First-principles data

DFT-PBEsol predicts that Al3GaPAs3 (Pm, No. 6) has a formation energy of -0.43 eV/atom. DFT (LDA) gives a neutral P vacancy (site 2 of 3) in a sheet of As4P3Br3 (30-atom cell) (remark: doubtful) an ionization energy of 5.14 eV. DFT-HSE06 gives a selenium dopant on a chlorine site in cesium rhenium chloride Cs2ReCl6 (Fm-3m, No. 225) (1 out of 24) a theoretical gap between filled and empty levels of 1.065 eV, a net spin moment of the cell of 11 μB and a largest spin moment on one atom of 2.598 μB. PET-MAD-S 1.6 (machine-learned potential) predicts that a neutral vacant zirconium site in cubic Laves phase ZrZn2 (Zn-rich case, periodic cell with 24 atoms) has a formation energy of 1.29 eV.